According to r²SCAN, BaCu2(AsO4)2 (P21/c) has a ΔE to next VB (same spin) of 0.00 eV.
According to r²SCAN+U, Li4MnNbW2O12 (P1) has a ΔE to next VB (same spin) of 0.79 eV.
According to r²SCAN, Ba2CeAg5S6 (C2/m) has a ΔE to next VB (same spin) of 0.91 eV and an energy spacing ΔE between the α- and β-spin valence-band tops of 0.94 eV.
At the r²SCAN level, AgHgPuO5 (C2/c) shows a ΔE to next VB (same spin) of 0.00 eV.
According to r²SCAN+rVV10, Pu4PCl5 (C2/m) has a ΔE to next VB (same spin) of 0.00 eV.
According to r²SCAN+rVV10, Na2Bi2US6 (C2/m) has a ΔE to next VB (same spin) of 0.01 eV.
At the r²SCAN level, Ca2V2O7(O2) (C2/c) shows a ΔE to next VB (same spin) of 0.01 eV.
At the r²SCAN+U level, InCrO4 (Cmcm) shows a ΔE to next VB (same spin) of 2.11 eV.
According to r²SCAN+U, Mn5SnO8 (C2) has a ΔE to next VB (same spin) of 0.05 eV.
According to r²SCAN+U, CsMo3O9 (C2/m) has a ΔE to next VB (same spin) of 1.92 eV.
At the r²SCAN level, NiGaIO6 (P-31c) shows a ΔE to next VB (same spin) of 0.16 eV.
According to r²SCAN+U+rVV10, Rb2MgMnBr6 (R-3m) has a ΔE to next VB (same spin) of 0.11 eV.
At the r²SCAN+U level, Mg3MnO4 (Cmmm) shows a ΔE to next VB (same spin) of 0.22 eV.
At the r²SCAN level, Gd3Si2O8Br (Ima2) shows a ΔE to next VB (same spin) of 0.13 eV.
At the r²SCAN+rVV10 level, PuF5 (I4/m) shows a ΔE to next VB (same spin) of 0.10 eV.
According to r²SCAN+U+rVV10, CaMnSnBr6 (P-31c) has a ΔE to next VB (same spin) of 0.44 eV.